With DFT-PBEsol, we obtain for ordered Cd0.5Hg0.5Se (I-42d, No. 122) a bulk modulus B of 52 GPa.